formula & symmetry & case & theory & remark & result \\
\hline
two-layer pseudowollastonite (CaSiO$_{3}$) & - & iron atom occupying a silicon lattice site (Fe$_{Si}$) (site 1 of 2), 1-in-6 replacement & r²SCAN & - & total spin magnetic moment of the cell 4 μ_B; maximum atom-resolved spin moment 2.937 μ_B \\
ordered GaP$_{0.6}$As$_{0.4}$(010) surface & No. 8 & film 7.8 angstroms in thickness & HSE & - & ionisation energy 5.66 eV \\
ordered ScSe$_{0.5}$S$_{0.5}$ & No. 194 & phosphorus atom occupying a selenium lattice site (P$_{Se}$), 1-in-8 replacement & r²SCAN+rVV10+SOC & - & density of states within about 0.4 eV of the Fermi energy 0.376 states/eV per atom \\
MgAl$_{2}$O$_{4}$ (magnesium aluminum oxide) & No. 141 & selenium atom occupying an aluminum lattice site (Se$_{Al}$), 1-in-8 replacement & r²SCAN+rVV10 & doubtful & calculated largest gap near E$_{F}$ 1.199 eV \\